Within r2SCAN linear response, CoNi₃ [Pmma] (transition: Curie) is found to have a Curie temperature T_C in the mean-field approximation (linear-response method) of 1751 K, a Curie-Weiss temperature from linear response of 1751 K and a magnon bandwidth from linear-response theory of 348 meV.